r²SCAN run on orthorhombic NbCoRu(211) surface (space group Imma) finished: work function φ = 4.52 eV
r²SCAN run on La2GaN (space group Cmcm), (001) surface finished: surface energy per unit area = 0.71 J/m²
r²SCAN run on hexagonal ZrMn6Si6 (space group P6/mmm) finished: formation energy per atom = -0.44 eV atom⁻¹
r²SCAN run on AgSbTeO6 (space group P-31c) finished: formation energy per atom = -1.08 eV atom⁻¹
r2SCAN+rVV10 run on tetragonal Sr3Al2O6 (space group I4/mmm) finished: net magnetization = 0.00 Bohr magnetons per atom
r2SCAN, against HSE06's band edges run on triclinic ordered Hf0.875Ti0.125O2 (space group P-1), point defect Y_Ti finished: EA − EV = 0.74 eV, depth of the deepest CTL from the closest band edge = 0.74 eV
r²SCAN run on ScCu4Ag (space group F-43m), (111) surface finished: surface energy per unit area = 1.59 J/m²
DD-RSH-CAM with spin-orbit coupling run on La2MgO2Se2 (space group P-4m2) finished: calculated Eg^dir − Eg (DD-RSH-CAM) = 0.00 eV
r²SCAN run on orthorhombic HfGeTe4 (space group Cmc2_1) finished: separation ΔE between the top valence band and the next lower band at the hole band edge = 0.26 eV
r2SCAN+rVV10 run on rhombohedral SrMg6Al2 (space group R-3m) finished: calculated E_gap = 0.00 eV
r²SCAN run on rhombohedral Sc3C (space group R-3m) finished: net magnetization = 0.00 Bohr magnetons per atom
a hydrogen-like model (on r2SCAN's band mass) run on ScGa7N8 (space group Cm), interstitial Li (remark: a hydrogen-like estimate) finished: donor level below the CBM = 0.03 eV, depth of the deepest CTL from the closest band edge = 0.03 eV
HSE06 run on trigonal Ca2Ga2O2Se3 (space group P-3m1) finished: calculated E_gap = 0.66 eV
r²SCAN run on orthorhombic TaPd12In3 (space group Cmmm) finished: bulk modulus B = 172 GPa
HSEsol run on triclinic Sr8Hg8OS15 (space group P1) finished: cell volume per atom = 28.8 Å³ per atom
r²SCAN run on orthorhombic Y2Co2Ga (space group Immm) finished: cell volume per atom = 18.9 Å³ per atom
r²SCAN run on double perovskite Sr2LuNbO6(11-1) surface finished: surface energy per unit area = 1.21 J/m²
r²SCAN run on kesterite Cu2MgSnS4(123) surface (remark: may be polar) finished: surface energy per unit area = 0.59 J/m²
r2SCAN+rVV10 run on orthorhombic RbSn3Te4 (space group Cmmm) finished: formation energy per atom = -0.41 eV atom⁻¹
r2SCAN+U run on tetragonal ordered Hf0.125Zr0.875MoO4 (space group I-42m) finished: theoretical density = 6.90 g/cm³, formation energy with respect to competing phases = 47 meV per atom
r2SCAN+rVV10 run on orthorhombic DyCoSn (space group Pnma) (remark: 4f moments left out) finished: net magnetization = 0.00 Bohr magnetons per atom
r²SCAN run on CaReB4 (space group Pbam) finished: formation energy per atom = -0.44 eV atom⁻¹
r²SCAN run on Tb2Ni2Al (space group Cmmm) finished: cell volume per atom = 19.2 Å³ per atom
r2SCAN+rVV10 run on orthorhombic Zn2AlO2N (space group Pca2_1) finished: G = 65 GPa, modulus of elasticity = 174 GPa
r²SCAN run on tetragonal Nb7Ga24Bi(111) surface (space group P4/mmm) finished: surface energy per unit area = 0.82 J/m²
r2SCAN+rVV10 run on hexagonal Rb3Bi(0001) surface finished: E_vac − E_VBM = 2.19 eV
r²SCAN run on tetragonal HfNi12Ga3 (space group P4/mmm) finished: lowest formation energy of an AB + BA antisite defect pair = 0.16 eV
DD-RSH-CAM run on 14H-SiC finished: calculated Eg^dir − Eg (DD-RSH-CAM) = 1.22 eV
r²SCAN run on CaGe2B2O8 (space group Pnma) finished: G = 53 GPa, modulus of elasticity = 135 GPa
r²SCAN run on orthorhombic RuIr3O8 (space group Immm), point defect V_O[0] finished: change in net spin moment caused by a single vacancy = -0.68 Bohr magnetons
HSE06 run on tetragonal ordered Mg0.5Hg0.5Se (space group I-42d) finished: cell volume per atom = 27.8 Å³ per atom
a fit to the RPA's screening (on r2SCAN's bands) run on PbFCl-type PrOCl (space group P4/nmm) finished: inverse screening length = 1.36 Å⁻¹